First-principles data

At the r2SCAN level, Rb3NaTiO4 (space group P21/c) shows an effective mass of electrons of 0.58 m_e. At the r2SCAN+rVV10 level, C24H18N4 (space group P-1) shows an effective mass of electrons of 3.00 m_e. At the r2SCAN+rVV10 level, Sb2Se2BrCl (space group #156) shows an effective mass of electrons of 0.34 m_e. According to r2SCAN, Li3Tl3PtO8 (space group #166) has an effective mass of electrons of 0.57 m_e. According to r2SCAN+rVV10, CsKSnI4 (space group #107) has an effective mass of electrons of 0.22 m_e. According to r2SCAN, Al2GeSe (space group #122) has an effective mass of electrons of 0.41 m_e. According to r2SCAN+rVV10, NaBr·H2O (space group Pmma) has an effective mass of electrons of 0.40 m_e. At the r2SCAN+rVV10 level, C6H8O4Zn (space group #13) shows an effective mass of electrons of 3.50 m_e. According to r2SCAN+rVV10, C11H15N3O5 (space group #2) has an effective mass of electrons of 4.50 m_e. According to r2SCAN+rVV10, Hg2SBrCl (space group C2/m) has an effective mass of electrons of 0.30 m_e. According to r2SCAN+U, KMnCl2F (space group P4/mmm) has an effective mass of electrons of 0.44 m_e. At the r2SCAN level, RaCu2O4 (space group I41/a) shows an effective mass of electrons of 9.10 m_e.